Ca9Sb6O2 (I4/m)
functional: r2SCAN+rVV10
density: 4.01 g/cm³
cohesive energy: 4.14 eV/atom

Ca2Co15Br2 (P-3)
functional: r²SCAN
density: 6.02 g/cm³
energy above competing phases: 88 meV/atom
cohesive energy: 4.37 eV/atom
states at Fermi level: 0.61 per eV per atom

LiCa4Sb3O (I4/mcm)
functional: r2SCAN+rVV10
density: 4.01 g/cm³
energy above competing phases: 13 meV/atom
cohesive energy: 3.99 eV/atom

Y2Mn2O3Se2 (I4/mmm)
functional: r²SCAN
density: 5.50 g/cm³
cohesive energy: 5.63 eV/atom

Cr3MoO6 (R-3)
functional: r2SCAN+U
density: 5.64 g/cm³
energy above competing phases: 5 meV/atom

SrFe2As2 (I4/mmm)
functional: r²SCAN
density: 5.80 g/cm³
energy above competing phases: -72 meV/atom
cohesive energy: 4.02 eV/atom
states at Fermi level: 0.08 per eV per atom
experimental value: density 6.098 g/cm³ (ThCr2Si2 type, single crystal, 250 K, single-crystal x-ray diffraction)

Bi2Mn2O3Se2 (I4/mmm)
functional: r²SCAN
density: 7.89 g/cm³
energy above competing phases: 123 meV/atom
cohesive energy: 3.93 eV/atom
states at Fermi level: 0.02 per eV per atom

Y2CBr (P63/mmc)
functional: r²SCAN
density: 5.39 g/cm³
energy above competing phases: -15 meV/atom
cohesive energy: 5.46 eV/atom
states at Fermi level: 0.46 per eV per atom

KLi2F3 (Immm)
functional: r²SCAN
density: 2.68 g/cm³
energy above competing phases: 10 meV/atom
cohesive energy: 4.19 eV/atom

MnNiAl (I4mm)
functional: r²SCAN
density: 6.01 g/cm³
energy above competing phases: 80 meV/atom
cohesive energy: 4.20 eV/atom
states at Fermi level: 0.45 per eV per atom

hexagonal HfRuP
functional: r²SCAN
density: 11.55 g/cm³
cohesive energy: 6.49 eV/atom
states at Fermi level: 0.699 per eV per atom

CoBr2 (P-3m1)
functional: r²SCAN
density: 4.71 g/cm³
energy above competing phases: -197 meV/atom
cohesive energy: 3.11 eV/atom
experimental value: density 4.909 g/cm³ (hexagonal, 298 K), cohesive energy 2.99 eV per atom (heats of formation)

Y2Mn2GaSi (P4mm)
functional: PBE
density: 5.51 g/cm³
energy above competing phases: 80 meV/atom
cohesive energy: 4.33 eV/atom
states at Fermi level: 1.15 per eV per atom

CrVO3 (Cmcm)
functional: r2SCAN+U
density: 4.81 g/cm³
energy above competing phases: 219 meV/atom

Li2SrF4 (I422)
functional: r²SCAN
density: 3.39 g/cm³
energy above competing phases: 127 meV/atom
cohesive energy: 4.71 eV/atom

Ce4Fe3B6 (R-3m)
functional: r²SCAN
density: 7.34 g/cm³
energy above competing phases: 17 meV/atom
cohesive energy: 5.53 eV/atom
states at Fermi level: 0.64 per eV per atom